## hexagonal Ti3Te (P6_3/mmc)
HSE results
remark: doubtful: it includes the strain energy of another functional's geometry
ΔE relative to Pm-3n: 67.27 meV atom⁻¹

## Nb3Pd (Cmmm)
PET-OMat-S (machine-learned potential) results
ΔE relative to Pm-3n: -11.88 meV atom⁻¹